Calculated properties

| crystal | symmetry | case | method | net magnetic moment μ [μB per atom] |
|---|---|---|---|---|
| Fe₂CoPd intermetallic | P4/mmm, no. 123 | -0.8% [100] uniaxial strain | PBE | 1.9 |